| formula | space group | case | method | result | experimental value |
|---|---|---|---|---|---|
| calcium nitride chloride (Ca2NCl) | R-3m | (11-20) face, 7.2 Å film | DFT-PBE | electron affinity χ 0.7 eV | - |
| Sc3AlO6 | R3 | - | DFT-PBEsol | crystal density 4.004 g/cm3; average nearest-neighbor distance 1.971 Å; unit cell dimension a 5.185 Å; c-axis lattice parameter 13.78 Å; Sc–neighbour distance averaged over the 6 closest atoms 2.115 Å; Al–neighbour distance averaged over the 6 closest atoms 1.945 Å | - |
| CaF2-type cobalt disilicide | - | - | DFT-PBEsol | unit cell dimension a 5.312 Å; crystal density 5.100 g/cm3; average nearest-neighbor distance 2.300 Å; shortest interatomic distance d_min 2.300 Å | a = 5.365 Å (300 K), density 4.9 g/cm³ (cubic, 298 K) |
| Sb2SeTe2 | R3m | free-standing 2D crystal, 2 layers | r2SCAN+D3(BJ) | energy of cleavage 0.4 J/m² | - |
| MnRe3Ni8In4 | Pm-3m | - | DFT-PBE | electronic density of states near the Fermi level (within about 0.4 eV) 1.010 states/eV per atom; spin polarisation in the vicinity of the Fermi level -0.01 %; maximum local spin moment 3.782 Bohr magnetons | - |
| Zr4CN3 | Pm-3m | - | DFT-PBEsol | heat of formation -1.7 eV/atom | - |
| Ruddlesden-Popper distrontium titanate | - | (001) face, 6.3 Å film | PET-MAD-S 1.6+D3(BJ) (machine-learned potential) | surface energy γ 0.9 J/m² | - |
| hexagonal close-packed nickel | - | - | DFT (LDA) | electronic density of states near the Fermi level (within about 0.2 eV) 1.952 states/eV per atom; spin polarisation in the vicinity of the Fermi level -81.79 %; maximum local spin moment 0.575 Bohr magnetons | Ni (fcc, Fm-3m): ordered moment 0.6 μB (for Ni, 0 K, neutron diffraction) |